formula	space group	system	method	remark	result
In4AlSb5	I-4m2, tetragonal	-	HSE	-	volume 33.8 Å³ per atom
Cs2Ga2As2O	-	slab cut parallel to the (110) plane, approximately 8 Å thick, indexed in the ordered unit cell, with Tl on the outermost Cs sites	GGA-PBEsol	-	ionization energy 4.58 eV
Zr3AlN2	P63/mmc, hexagonal	O_N center, 1 of 12 replaced	r²SCAN	-	substitution energy -1.58 eV
Y2AgAl8	P4/mmm, tetragonal	-	r²SCAN	-	density of states within about 0.4 eV of the Fermi level 0.322 states/eV per atom
Sc14Hf14Ir19Pd2	P1, triclinic	far configuration	HSE	-	density of states within about 0.4 eV of the Fermi level 0.256 states/eV per atom
NbS2Br2	-	I_Br center in a sheet, 1 of 12 replaced	MACE-MPA-0 (machine-learned potential)	-	substitution energy 0.54 eV
NaCN phase III	-	O_N center, 1 of 16 replaced	r²SCAN	-	substitution energy -0.09 eV
ScIr3B2	P6/mmm	Mg substituting for Sc, 25% Mg	r²SCAN+SOC	doubtful: the cells may differ in a second way, such as a distortion that only some of them made, so their differences needn't come from the stated change	density of states within about 0.4 eV of the Fermi level 0.262 states/eV per atom